Calculated properties

ωB97M-V/SMD//B3LYP-D4 predicts that the second transition state in the aqueous cleavage of the Ge-Ge bond of GeH(GeH3)(OH)-GeH3 (a cluster model of germanium) by water (helped by NH3) (3 further explicit waters, etchant at 1 mol/L, associative path; at this point: Ge-Ge breaks) has a Wiberg bond index of the Ge–Ge bond to the leaving group of 0.26, an intrinsic atomic orbital (IAO) charge on the Ge center of 0.93 e and an IAO partial charge of the leaving germanium atom of -0.33 e.
ωB97M-V/SMD//B3LYP-D4 predicts that the second transition state in the aqueous cleavage of the Ge-Ge bond of Ge(GeH3)(OH)2-GeH3 (a cluster model of germanium) by F⁻ (2 further explicit waters, etchant at 1 mol/L, associative path; at this point: Ge-Ge breaks) has a Wiberg bond index of the Ge–Ge bond to the leaving group of 0.10, an intrinsic atomic orbital (IAO) charge on the Ge center of 1.35 e and an IAO partial charge of the leaving germanium atom of -0.39 e.
ωB97M-V/SMD//B3LYP-D4 gives Ge(OGeH3)(GeH3)2-GeH3 (solvent: water) (starting structure, before any attack on the bond at the dash) a Wiberg bond index of the Ge–Ge bond to the leaving group of 0.95, an intrinsic atomic orbital (IAO) charge on the Ge center of 0.45 e, an IAO partial charge of the leaving germanium atom of 0.25 e, a HOMO eigenvalue of -8.904 eV and a LUMO eigenvalue (state may have diffuse character) of 1.010 eV.